First-principles data

- V_O + 2H near the interface of a-Al₂O₃ on bixbyite In₂O₃(001), site in bixbyite In₂O₃, depth 0.0 Å, origin at interface 1: TASK (remark: one site in one model; the passivant doesn't stay bonded at the defect; a nearby site is lower; a lower state of another sort isn't counted; its depth differs with its charge; the same calculation in HSE06 missed its lab check) ε(+4/+2) − E_VBM of bixbyite In₂O₃ 0.35 eV